DFT results

compound & space group & functional & volume [A^3/atom] \\
\hline
NaMgVF6 & P-31c & PBE+U & 12.2 \\